1. hexagonal PtPb: r²SCAN (remark: doubtful) mean Fermi speed 8.250 10⁵ m/s
2. rock-salt HfN (Fm-3m): r²SCAN (remark: doubtful) mean Fermi speed 11.34 10⁵ m/s
3. MoW (P4/mmm): r²SCAN+rVV10 mean Fermi speed 6.874 10⁵ m/s
4. L11 CuPt (R-3m): LDA mean Fermi speed 7.570 10⁵ m/s